Computed values

finite-field PBEsol run on (OH + H)/Si(100)-(2×1) with one pair on every dimer and all pairs oriented alike along the row, those unreacted O-H bonds that were held in place (1 per cell) around the step O-H* + HfCl4 → O-HfCl3* + HCl, cell area 1.2 nm² (remark: not checked against measurements; the product may have lower forms; each bond is taken as a local mode) finished: summed infrared intensity of their stretches (after the step, field normal to the surface) = 9 km/mol
finite-field PBEsol run on α-cristobalite SiO2(101) with 4.9 single silanols per nm², those unreacted O-H bonds that were held in place (2 per cell) around the step Hf-O-H* + AlMe3 → Hf-O-AlMe2* + CH4 (earlier: HfCl4 binds at O-H and loses Cl as HCl, then H2O replaces the grafted group's Cl with OH, releasing HCl (three times)), 1.6 nm² cell (remark: not checked against measurements; the product may have lower forms; each bond is taken as a local mode) finished: summed infrared intensity of their stretches (after the step, field normal to the surface) = 17 km/mol